Task: estimate the PBEsol result for PtCrTe4(10-10) (P-3m1) (d_slab = 13.7 Å).
Answer: E_surf 0.8 J m-2

Q: What does SevenNet-l3i5 (machine-learned potential) give for the (010) surface of InGa2As3 (Imm2) (6.2 Å film)?
A: The E_surf is 0.5 J m-2.

Q: What does PET-OMAD-S (machine-learned potential) give for RuTiSi(0 0 1) (Pnma) (d_slab = 3.6 Å)?
A: The E_surf is 2.3 J m-2.

Q: What does PBEsol give for Sc2InN3(0 0 1) (Immm) (d_slab = 9.6 Å)?
A: The E_surf is 2.7 J m-2.

Task: estimate the MACE-MPA-0 (machine-learned potential) result for NbAlO4(0 1 0) (Pbcn) (d_slab = 11.3 Å).
Answer: E_surf 0.9 J m-2

Task: estimate the PW91 result for the (110) surface of Heusler TiCo2Mn (Fm-3m) (4.1 Å film) (remark: doubtful: it includes the strain energy of another functional's geometry).
Answer: E_surf 2.1 J m-2

Task: estimate the LDA result for CuCo2(1 0 0) (C2/m) (d_slab = 9.0 Å).
Answer: E_surf 3.1 J m-2

Q: What does PBEsol give for TiZrHfN3(0 1 0) (Imm2) (d_slab = 6.7 Å)?
A: The E_surf is 1.6 J m-2.

Task: estimate the LDA result for L10 CuNi(1 1 0) (d_slab = 3.5 Å) (remark: doubtful: it includes the strain energy of another functional's geometry).
Answer: E_surf 2.4 J m-2

Task: estimate the PBE result for NbTiO4(1 0 0) (Cmmm) (d_slab = 13.2 Å) (remark: doubtful: it includes the strain energy of another functional's geometry).
Answer: E_surf 0.4 J m-2

Task: estimate the RPBE result for Ag2Se(1 0 0) (Cmcm) (d_slab = 6.8 Å) (remark: doubtful: it includes the strain energy of another functional's geometry).
Answer: E_surf 0.2 J m-2

Q: What does PW91 give for MoW2(0 1 0) (Cmmm) (d_slab = 9.5 Å) (remark: doubtful: it includes the strain energy of another functional's geometry)?
A: The E_surf is 3.6 J m-2.

Task: estimate the Stillinger-Weber (force field) result for ZnCdSSe(11-20) (R3m) (d_slab = 12.0 Å).
Answer: E_surf 0.8 J m-2

Q: What does optB86b-vdW give for Al3CuCo(11-20) (P3m1) (d_slab = 6.1 Å) (remark: doubtful: it includes the strain energy of another functional's geometry)?
A: The E_surf is 1.8 J m-2.

Q: What does r2SCAN give for Zn2CdS2Se(1 0 0) (I-4m2) (d_slab = 5.9 Å)?
A: The E_surf is 0.5 J m-2.

Q: What does PBEsol give for W(1 1 1) (Im-3m) (d_slab = 5.5 Å)?
A: The E_surf is 3.9 J m-2.
Experimentally, W (Im-3m) has a mean surface energy of 2.8 J/m² (solid-vapor surface).